Simulation summary

We ran HSE06 hybrid DFT on a Mn atom occupying a B lattice site (MnB) in c-boron nitride (charge +2, spin 1, about Td symmetry, nucleus: B with 4 N at 1.54 to 1.58 Å, 2.63 Å from the atom with the most spin, mean of 12 alike) and found that its quadrupole coupling eQVzz/h of ¹¹B is 0.95 MHz, its field-gradient asymmetry η is 0.38, its net spin on the atom (in its Voronoi cell) is 0.012 electrons, its net s spin on the atom (in its PAW sphere) is 0.003 electrons and its net p spin on the atom (in its PAW sphere) is 0.009 electrons.

When a B atom occupying a Si lattice site complexed with a Sc atom occupying a Si lattice site (BSi–ScSi) in 4H-silicon carbide (4H polytype, charge -1, spin 1/2, on the hexagonal site of Si and the quasi-cubic site of Si, about Cs symmetry, nucleus: B with 4 C at 1.69 to 1.82 Å, part of the defect, 1.69 Å from the atom with the most spin) is calculated with r2SCAN on HSE06 geometries, the quadrupole coupling eQVzz/h of ¹¹B is -0.43 MHz and the net spin on the atom (in its Voronoi cell) is -0.012 electrons.